First-principles data

DD-r2SCAN run on monoclinic HfO2 in P21/c, #14, Ni_Hf, spin state with total moment 1 μB for defect charge +1 and 2 μB for defect charge 0 (remark: the same atoms are lower as another defect; the spin is unsure; such values missed their lab check) finished: Franck–Condon shift dFC in charge state +1, from the geometry of charge state 0 = 0.88 eV, Huang-Rhys parameter for charge state +1, from the relaxed geometry of charge state 0 = 18, accepting-mode phonon energy ħΩ for charge state +1, along the +1/0 configuration coordinate = 42 meV, Franck–Condon shift dFC in charge state 0, from the geometry of charge state +1 = 1.28 eV, Huang-Rhys parameter for charge state 0, from the relaxed geometry of charge state +1 = 29, accepting-mode phonon energy ħΩ for charge state 0, along the +1/0 configuration coordinate = 40 meV
DD-PBE0 run on intact O2 molecule in the interstitial space of amorphous In–Ga–Zn oxide (In/Ga/Zn = 4/1/1), void-edge site that at charge 0 holds triplet O2 bound end-on to Zn, O–Zn = 2.33 Å, distal O not bonded to a metal, Fermi energy at the conduction band bottom, O2 gas as reference (remark: a learned potential made the glass; not checked against measurements, and a related check on crystals missed; without dispersion; one site in one model) finished: formation energy in charge state 0 = 1.03 eV, formation energy in charge state -1 = 0.40 eV, formation energy in charge state -2 = -0.36 eV
r2SCAN+rVV10 run on one Mo atom on suspended graphene with a H-saturated double vacancy, each of its 4 edge atoms bearing one H (remark: not checked against measurements; a lower state that displaces an atom of the sheet isn't counted) finished: energy barrier for passing through the monolayer from its lowest-energy site = 3.35 eV
rev-vdW-DF2 run on Ir(CH2CHCHCH2)* + O* → Ir(CH2CHCCH2)* + OH* step on the (111) surface of Ir (remark: this method puts whole depositions too far uphill) finished: ΔE_rxn (species adsorbed separately) = 0.42 eV
harmonic transition-state theory on optB88-vdW//rev-vdW-DF2 run on CHCCHCH(C)O(ads) → CHCCH(ads) + CCHO(ads) on Mo(111) (remark: the same calculation in rev-vdW-DF2 missed its lab check on barriers) finished: log10 k_fwd (s⁻¹) at 200 °C = 7.0, log10 k_fwd (s⁻¹) at 300 °C = 8.1, log10 k_fwd (s⁻¹) at 400 °C = 8.9, log10 of the reverse rate coefficient in s⁻¹ per surface site at 300 °C, for unit coverages of the reacting species = 0.8
r2SCAN + T-matrix and Boltzmann transport run on 4H-SiC in P63mc, V on C's site, 4H polytype, quasi-cubic (k) C site, neutral, 3 unpaired electrons, V relaxed off the site, like an interstitial beside a vacancy, 1e20 defects/cm³ (remark: this method missed its lab check; leaves out scattering by the defect's spin or reorientation) finished: average defect scattering rate of 2 THz phonons from mass contrast alone = 0.15 ns⁻¹, average defect scattering rate of 3 THz phonons from mass contrast alone = 0.87 ns⁻¹, average defect scattering rate of 4 THz phonons from mass contrast alone = 3.5 ns⁻¹, average defect scattering rate of 6 THz phonons from mass contrast alone = 40 ns⁻¹, average defect scattering rate of 8 THz phonons from mass contrast alone = 110 ns⁻¹, average defect scattering rate of 12 THz phonons from mass contrast alone = 45 ns⁻¹
LC-ωPBE-D3(BJ)/SMD//B3LYP-D4 run on aqueous cleavage of the Si-Si bond of Si(SiH3)(NH2)(OH)-SiH3 (a cluster model of silicon with nitrogen) by OH⁻, microsolvated by 3 extra waters, 1 mol/L etchant, associative route (remark: this method missed its lab check; the change with temperature is unreliable) finished: base-10 logarithm of the per-bond Eyring rate in s⁻¹ at 80 °C and an etchant concentration of 1 mol L⁻¹ = 4.1
r2SCAN+rVV10//rev-vdW-DF2 run on RuO3 adsorbed on Ru(0001) precovered with 9.8 O per nm², 1.02 nm² cell (remark: the same calculation in rev-vdW-DF2 missed its lab check on clean surfaces) finished: adsorption energy (negative values indicate binding) = -3.96 eV, adsorption energy penalty vs. the clean surface (positive = weaker binding) = 1.64 eV
scalar-relativistic PBE0 run on isolated neutral H–Cr atom pair, pair energy minus the sum of the isolated-atom energies, lowest state found (remark: not checked against measurements) finished: interaction potential at an internuclear distance of 0.6 Å = 36.98 eV, interaction potential at an internuclear distance of 0.7 Å = 21.72 eV, interaction potential at an internuclear distance of 0.8 Å = 12.87 eV, interaction potential at an internuclear distance of 0.9 Å = 7.355 eV, interaction potential at an internuclear distance of 1 Å = 3.765 eV, interaction potential at an internuclear distance of 1.1 Å = 1.401 eV
HSE06+rVV10 on r2SCAN+rVV10 geometries run on one Fe atom on a free-standing 1H-WS2 sheet with an O impurity on one S site of the upper surface (remark: the same calculation in r2SCAN+rVV10 missed its lab check) finished: E_sheet + E_free atom − E_sheet+atom at the most stable site = 0.64 eV, ΔETS for atom permeation, referenced to the gas-phase atom = 2.68 eV, energy at the most stable site relative to an adatom on the pristine sheet = -0.01 eV, transition-state energy for passing through the sheet, relative to an adatom on the pristine sheet = 3.31 eV
ωB97M-V//PBE0-D3(BJ) run on gas-phase reaction SnMe3(NHEt) → SnMe3(NH2) + C2H4 (remark: not checked against measurements) finished: reaction enthalpy change, ΔH_rxn (298 K) = 62.5 kJ/mol, reaction free energy at 298 K and 1 bar = 15 kJ/mol, reaction free energy at 500 K and 1 bar = -19 kJ/mol, reaction free energy at 700 K and 1 bar = -53 kJ/mol
B2GP-PLYP-D3(BJ)//ωB97X-D3(BJ) run on gaseous AlCl2(NMe2), name: dichloro(dimethylamido)aluminium finished: vertical ionisation energy (VIE) = 8.89 eV
DFT (r2SCAN) run on Ga-Zn-O in the amorphous phase (Ga:Zn at. ratio 5:1), O atom (neighbours Ga at 1.86 Å (which has 5 O), Zn at 1.89 Å (3 O), Zn at 1.99 Å (4 O), Zn at 2.40 Å (4 O); 2.38 Å from the defect) at an O vacancy holding two H (charge +1; as two H on metals; the missing O was bonded to 2 Ga and 2 Zn; nearest metals Ga at 2.0 Å, Zn at 2.0 Å, Zn at 2.3 Å, Ga at 2.4 Å and Ga at 3.3 Å) (remark: a learned potential made the glass; this form is never the stable one in HSE06) finished: A_iso(¹⁷O) = -35.0 MHz, smallest-magnitude ¹⁷O A-tensor principal component = -2.0 MHz, intermediate-magnitude principal value of the ¹⁷O hyperfine tensor = -3.0 MHz, principal ¹⁷O HFCC (largest in magnitude) = -100 MHz
transition-state theory on PBEsol run on Mo adatom at a close-packed Ta(110) step (remark: the same calculation in r2SCAN+rVV10 missed its lab check on barriers) finished: single-path rate of adatom descent at the step via the hopping mechanism at 25 °C = 5.9e-24 s⁻¹, single-path rate of adatom descent at the step via the hopping mechanism at 100 °C = 8.7e-17 s⁻¹, single-path rate of adatom descent at the step via the hopping mechanism at 250 °C = 1.3e-08 s⁻¹, single-path rate of adatom descent at the step via the hopping mechanism at 400 °C = 0.00044 s⁻¹
LAK + Landauer transport run on O at the Σ7(321)[-111] symmetric tilt GB in fcc Rh, solute in interstitial positions, 1.23 per nm² of boundary area (remark: the same calculation in r2SCAN missed its lab check on pure metals' clean boundaries; may not be converged) finished: additional specific resistance due to the solute = -0.020 fΩ m², ASR (area-specific resistance) = 0.474 fΩ m², 1 − T̄ (T̄ = mean electron transmission probability) = 52.5 %, Landauer–Büttiker conductance per unit area = 1.107 ×10¹⁵ S/m²
DFT-PBEsol run on O at the Mo(110)/α-Al2O3(0001) coincidence interface with Al-terminated α-Al2O3, solute coverage 1 atom per 0.77 nm², 11:4 coincidence cell, 7.1° rotation, Al2O3 strained 2.4% and -3.9% (remark: not checked against measurements; an idealized interface, with no sites tried inside the Al2O3; the cell's two interfaces act on each other across the thin layer) finished: energy change on moving the solute from an interstitial site in bulk Mo to the most stable segregation site = -3.75 eV
ωB97M-V/SMD//B3LYP-D4 run on SiF3-OAs(OH)2 + HF2⁻ reaction in water (Si–O cleavage, cluster model of arsenic-doped oxide), with 3 extra explicit water molecules and 1 M etchant, via an associative route other than the lowest route identified (remark: this method missed its lab check) finished: free energy of activation ΔG_act (25 °C, max. rise from reactants or any prior minimum) = 34.1 kJ/mol
rev-vdW-DF2 run on α-cristobalite SiO2(101) with a single-silanol density of 4.9 nm⁻², band of the skeletal bend at Si bonded to C and three O (mixed with the skeletal bend at C bonded to two C and Si; skeletal bend at CH bonded to two C; one mode per cell) at the reacting site after the step O-H* + SiPh(OMe)3 → O-SiPh(OMe)2* + MeOH, simulation cell of 1.6 nm² (remark: such values missed their lab check in r2SCAN+rVV10; the product may have lower forms) finished: band position (harmonic approximation) = 473 cm⁻¹
ωB97X-D3(BJ) run on the gas-phase oxidative addition Ir(CH2CHCH2)(CO)2 + Si2H6 → Ir(CH2CHCH2)(SiH3)2(CO)2 finished: activation entropy at 298 K and 1 bar relative to the separated reactants on the singlet surface = -173.6 J/(mol K), zero-point energy correction to the activation enthalpy from separated reactants (singlet pathway) = 6.3 kJ/mol
TASK run on molybdenum cobalt boride (Mo2CoB2) in Immm, #71 (remark: not checked against measurements) finished: specific Sharvin conductance, (001) plane = 0.586 ×10¹⁵ S/m², specific Sharvin conductance, (100) plane = 0.728 ×10¹⁵ S/m², specific Sharvin conductance, (010) plane = 0.801 ×10¹⁵ S/m², specific Sharvin conductance, (110) plane = 0.747 ×10¹⁵ S/m², specific Sharvin conductance, (101) plane = 0.711 ×10¹⁵ S/m², specific Sharvin conductance, (011) plane = 0.747 ×10¹⁵ S/m²
rev-vdW-DF2 run on cyclo[CCHCHCHCH]* → cyclo[CCCHCHCH]* + H* on θ-CuAl2(001) with Al termination (remark: the surface itself rearranges) finished: length of the breaking C-H bond in the transition state = 1.60 angstrom, imaginary frequency of the transition state (magnitude, rigid slab) = 1046 cm⁻¹, net Bader charge on the adsorbate in the activated complex = -2.30 e, zero-point vibrational energy correction to the forward reaction barrier = -0.20 eV
rev-vdW-DF2 run on the reaction SiHF* → SiH* + F* on Ru/Si-terminated CsCl-type RuSi(110) (remark: this method missed its lab check; the saddle has no imaginary mode on a rigid slab; the top lies below the separated reactants or products) finished: reaction barrier measured from the adsorbed reactant = 0.73 eV
PBEsol on HSE06 geometries run on indium gallium zinc oxide (InGaZnO4) in P2/m, #10, V_Ga, Ga and Zn ordered in rows, charge -2, spin 1/2, about Cs symmetry, nucleus: O with 2 Ga at 1.91 Å and 1 Zn at 1.99 Å, 2.59 Å from the atom with the most spin, mean of 2 alike (remark: this charge is never the stable one; a lower, rearranged state exists; the state is in doubt) finished: ¹⁷O isotropic hyperfine coupling constant = -2.73 MHz, anisotropic part b of the ¹⁷O hyperfine interaction (A∥ = a_iso + 2b) = -8.13 MHz, nuclear quadrupole coupling constant of ¹⁷O = 4.46 MHz, net spin within the atom's Voronoi cell = 0.048 electrons
PBE0-D3(BJ)//ωB97X-D3(BJ) run on gas-phase DEA reaction HfCl3(OH) + e⁻ → HfCl2(OH)⁻ + Cl (remark: not checked against measurements) finished: thermochemical threshold at 0 K = 4.26 eV